First-principles data

When CdHg₃S₄ [P-43m, #215] (under biaxial strain of +3% in the (110) plane, other dimensions fixed) is calculated with revTPSS, the calculated VBM–CBM gap is 0.00 eV.